Simulation summary

CoMnSe2 (P-4m2) | r2SCAN+rVV10 | relative change in magnetic moment per unit volumetric strain, (dM/M)/(dV/V): 0.20 | B: 21.3 GPa
SrMn3Cr4O12 (Im-3) | r2SCAN+U | relative change in magnetic moment per unit volumetric strain, (dM/M)/(dV/V): 0.25 | B: 217 GPa
Fe2NiPt4Cu (P4mm) | r²SCAN | relative change in magnetic moment per unit volumetric strain, (dM/M)/(dV/V): 0.41 | B: 220 GPa
HfCoBN (P4/nmm) | r²SCAN | relative change in magnetic moment per unit volumetric strain, (dM/M)/(dV/V): 9.47 | B: 275 GPa
Cu2O(AsO4) (Pnnm) | r²SCAN | relative change in magnetic moment per unit volumetric strain, (dM/M)/(dV/V): 1.38 | B: 73.3 GPa
Sc8CoGa2 (C2/m) | r²SCAN | relative change in magnetic moment per unit volumetric strain, (dM/M)/(dV/V): 1.62 | B: 68.1 GPa
Sr2ZnRuO6 (P21/c) | r²SCAN | relative change in magnetic moment per unit volumetric strain, (dM/M)/(dV/V): 0.06 | B: 148 GPa
Y6CoS5 (C2/m) | r²SCAN | relative change in magnetic moment per unit volumetric strain, (dM/M)/(dV/V): 0.57 | B: 81.4 GPa
FeAl2 (Fd-3m) | r²SCAN | relative change in magnetic moment per unit volumetric strain, (dM/M)/(dV/V): 2.04 | B: 115 GPa
MnAgZn4 (P4/mmm) | r²SCAN | relative change in magnetic moment per unit volumetric strain, (dM/M)/(dV/V): 0.57 | B: 98.4 GPa
Zr3Au4Al2 (C2/m) | r²SCAN | relative change in magnetic moment per unit volumetric strain, (dM/M)/(dV/V): 5.83 | B: 130 GPa
gamma-titanium monoaluminide | r²SCAN | relative change in magnetic moment per unit volumetric strain, (dM/M)/(dV/V): 13.9 | B: 113 GPa; vs expt.: TiAl (γ, P4/mmm): bulk modulus 110 GPa (298 K)